monoclinic Al3N4Y in No. 8, Pb atom occupying an Al lattice site (PbAl), atomically ordered alloy, substitution at the 2a Wyckoff site, 4 neighbouring N atoms, average site–N distance 1.96 Å by r2SCAN meta-GGA => distance between Pb and its nearest neighbor N in the +1 charge state 2.17 Å, Δr(Pb) from the lattice site, q = +1 0.06 Å, distance between Pb and its nearest neighbor N in the -1 charge state 2.29 Å, Δr(Pb) from the lattice site, q = -1 0.09 Å, distance between Pb and its nearest neighbor N in the -2 charge state 2.38 Å, Δr(Pb) from the lattice site, q = -2 0.31 Å
cubic BN in No. 216, Pb atom occupying a B lattice site (PbB) by HSE06 hybrid DFT => distance between Pb and its nearest neighbor N in the +1 charge state 1.93 Å, Δr(Pb) from the lattice site, q = +1 0.01 Å, distance between Pb and its nearest neighbor N in the 0 charge state 1.98 Å, Δr(Pb) from the lattice site, q = 0 0.00 Å